DFT results

1. amorphous indium gallium oxide with an atomic In:Ga ratio of 1:5, quenched sample no. 4, free of defects: LAK ΔSCF on r²SCAN geometries (remark: such values missed their lab check; a learned potential made the glass) change in the mean binding-energy difference O 1s less In 3d (relative to crystalline In2O3) 0.27 eV, change in the mean binding-energy difference O 1s less Ga 2p (relative to crystalline β-Ga2O3) -0.15 eV